Crystal & System & Functional & Remark & Result \\
\hline
gas-phase reaction Al(CH3CH(CH2)CH3)2F → AlF + CH3CH(CH3)CH2CH2CH(CH3)CH3 & - & ωB97M(2)//PBE0-D3(BJ) & not checked against measurements & enthalpy of reaction at 298 K 70.8 kJ mol⁻¹ \\
gas-phase reaction Ti(NHMe)(OMe)3 → TiH(OMe)3 + HN=CH2 & - & CCSD(T)//PBE0-D3(BJ) & not checked against measurements & enthalpy of reaction at 298 K 190.6 kJ mol⁻¹ \\
gas-phase reaction SiMe3Cl + NH3 → SiMe3(NH2) + HCl & - & CCSD(T)//PBE0-D3(BJ) & - & enthalpy of reaction at 298 K 54.3 kJ mol⁻¹ \\
gas-phase reaction Mo(NtBu)2(NMe2)2 → Mo(NtBu)2H(NMe2) + MeN=CH2 & - & r2SCAN-D4//PBE0-D3(BJ) & not checked against measurements & enthalpy of reaction at 298 K 158.3 kJ mol⁻¹ \\
gas-phase reaction BCl3 + NH3 → BCl2NH2 + HCl & - & r2SCAN-D4//ωB97X-D3(BJ) & - & ΔH_rxn at 298 K -51.0 kJ mol⁻¹ \\
gas-phase reaction Mo(MeCp)(CO)2(NO) + Si(NH2)4 → Mo(NH2)(CO)2(NO) + Si(NH2)3(cyclo[C(CH3)CHCHCHCH]) & second reactant: a molecular model of an amino group; surface modeled: silicon nitride & r2SCAN-D4//ωB97X-D3(BJ) & not checked against measurements & ΔH_rxn at 298 K 257.8 kJ mol⁻¹ \\
the gas-phase reaction CH2F2 → CHF2 + H & - & r2SCAN-D4//PBE0-D3(BJ) & not checked against measurements & enthalpy of reaction at 298 K 399.9 kJ mol⁻¹ \\
the gas-phase ligand exchange MoO2Cl2 + Al(C2H5)3 → MoO2(C2H5)Cl + Al(C2H5)2Cl & - & r2SCAN-D4//ωB97X-D3(BJ) & not checked against measurements & ΔH_rxn at 298 K -63.0 kJ mol⁻¹ \\
formation of MoO2(N(CH3)2)I and SiH3I from MoO2I2 and SiH3N(CH3)2 in the gas phase & - & ωB97M-V//ωB97X-D3(BJ) & not checked against measurements & ΔH_rxn at 298 K -21.8 kJ mol⁻¹; Gibbs free energy of reaction at 100 °C and 1 bar -18.3 kJ mol⁻¹; Gibbs free energy of reaction at 200 °C and 1 bar -17.3 kJ mol⁻¹; Gibbs free energy of reaction at 300 °C and 1 bar -16.3 kJ mol⁻¹; Gibbs free energy of reaction at 400 °C and 1 bar -15.3 kJ mol⁻¹ \\
gas-phase reaction TiCp(OMe)3 + HF → TiCpF(OMe)2 + MeOH & - & PBE0-D3(BJ) & not checked against measurements & enthalpy of reaction at 298 K -45.5 kJ mol⁻¹; reaction entropy at 298 K and 1 bar 13 J/(mol K) \\
the gas-phase reaction LaBr3 + NH3 → LaBr2(NH2) + HBr & - & r2SCAN-D4//PBE0-D3(BJ) & not checked against measurements & enthalpy of reaction at 298 K 121.7 kJ mol⁻¹ \\
gas-phase addition reaction of VOCl3 with SiH4 giving V(SiH3)(OH)Cl3 & - & PW6B95-D3(BJ)//ωB97X-D3(BJ) & not checked against measurements; a species has a lower, rearranged form & ΔH_rxn at 298 K 72.6 kJ mol⁻¹ \\
gas-phase reaction AlH2(tBu) → AlH + isobutane & - & PBE0-D3(BJ) & not checked against measurements & enthalpy of reaction at 298 K 93.4 kJ mol⁻¹; reaction entropy at 298 K and 1 bar 119 J/(mol K) \\
gas-phase reaction Ru(chd)(CO)3 → Ru(chd)(CO)2 + CO & chd: 1,3-cyclohexadiene & r2SCAN-D4//PBE0-D3(BJ) & the same calculation in ωB97M-V missed its lab check & enthalpy of reaction at 298 K 182.0 kJ mol⁻¹ \\
gas-phase reaction Mo(NEtMe)5 → Mo(NHMe)(NEtMe)4 + C2H4 & - & ωB97M(2)//PBE0-D3(BJ) & not checked against measurements & enthalpy of reaction at 298 K 67.2 kJ mol⁻¹ \\
gas-phase reaction Te(NMe2)2 → TeH(NMe2) + MeN=CH2 & - & CCSD(T)//PBE0-D3(BJ) & not checked against measurements & enthalpy of reaction at 298 K 66.6 kJ mol⁻¹ \\